Calculated properties

| compound | symmetry | case | method | remark | result |
|---|---|---|---|---|---|
| intermetallic PtAu | P6̄m2 | - | DFT (PBEsol) | doubtful | density of states within about 0.2 eV of the Fermi energy 0.512 states/eV per atom |
| SnGeBi₂Te₅ | P1 | P1 order with 44% unlike pairs | DFT (PBE) | - | mean atomic volume 35.5 Å^3/atom |
| lithium scandium manganese oxide LiScMn₂O₄ | Pmmm | - | DFT (PBE) | - | mean atomic volume 10.5 Å^3/atom |
| intermetallic W₄Mo₃ | I4mm | - | MACE-MPA-0 (machine-learned potential) | - | formation energy 0.36 eV atom⁻¹ |
| Rb2CsScF6 | I4/m | - | DFT-LDA | - | mean atomic volume 18.6 Å^3/atom |
| intermetallic Li₂PtGa | F4̄3m | - | MS2 | - | density of states within about 0.2 eV of the Fermi energy 0.334 states/eV per atom; average Fermi velocity 8.799 10⁵ m/s |
| intermetallic Mn₂Co | Fmmm | - | r2SCAN meta-GGA | - | density of states within about 0.2 eV of the Fermi energy 1.141 states/eV per atom; average Fermi velocity 2.867 10⁵ m/s; spin polarisation of the electronic states near the Fermi level 42.99 %; largest local magnetic moment (spin contribution) 1.814 Bohr magnetons |
| SnGe₄Te₅ | Cm | - | DFT (PBE) | - | conduction-band effective mass 0.23 m_0 |
| Ag5CuSn2 | Immm | +1.6% biaxial strain in the (010) plane | DFT (PBE) | - | calculated bandgap 0.00 eV |
| intermetallic AgNiAl₃ | P3m1 | - | DFT (PBE) | - | density of states within about 0.2 eV of the Fermi energy 0.201 states/eV per atom; directionally averaged bare plasma frequency 5.429 eV; intraband plasma energy for polarisation parallel to the basal plane 5.734 eV; ħω_p,c 4.760 eV; direction-averaged ρλ 15.75 10⁻¹⁶ Ω m²; ρ_0λ within the basal plane 14.27 10⁻¹⁶ Ω m² |
| TiNb₂CN₂ | I4mm | - | WC | - | calculated bandgap 0.00 eV |
| cadmium mercury telluride CdHgTe₂ | P3m1 | P3m1 order with 50% unlike pairs | PET-MAD-S 1.6 (machine-learned potential) | - | total energy with respect to the P3m1 configuration with 38% unlike-atom pairs 0.449 meV atom⁻¹ |